{"compound": "Fe3GaC", "space_group": "Pm-3m, No. 221", "system": "AFM stacking of FM (111) layers", "method": "DFT (PBE)", "highest spin moment of any atom [μ_B]": 1.730}
{"compound": "Cs2MoNaF6", "space_group": "Fm-3m, No. 225", "system": "ε_biax = +2.4% in the (111) plane", "method": "HSE06@PBE", "highest spin moment of any atom [μ_B]": 2.463}